Computed values

According to MACE-MPA-0+D3(BJ) (machine-learned potential), CaRbCsH4 [Cmcm] has a Voigt–Reuss–Hill shear modulus of 13.45 GPa, a Young's modulus (Voigt–Reuss–Hill average) of 34.03 GPa, a Γ-point frequency of the computational cell's topmost phonon branch of 1300 cm^-1, a mixing energy relative to Cs2CaH4 and Rb2CaH4 in the I4/mmm structure of 3.161 meV atom⁻¹, a Poisson's ratio (Voigt–Reuss–Hill average) of 0.265 and a longitudinal sound velocity vl (polycrystalline) of 3.796 km/s. According to HSE06, Rb substituting for K (12-fold site) in K3CrO8 [I-42m] (1 in 6) has a substitutional energy of 0.13 eV. According to r2SCAN, the (110) surface of CoPt2Pd2 [I4/mmm] (7.6 Å film) has an average nearest-neighbor distance of 2.636 angstrom, a geometric slab thickness excluding atomic radii of 5.880 angstrom and a minimum distance between any two atoms of 2.558 angstrom. According to SOGGA, neutral Va(Zn) (next to 12 Zn) in Zn4Ag [I4/mmm] (25 atoms per supercell) has a density of electronic states g(E) within roughly 0.4 eV on either side of the Fermi level of 0.271 states/eV per atom.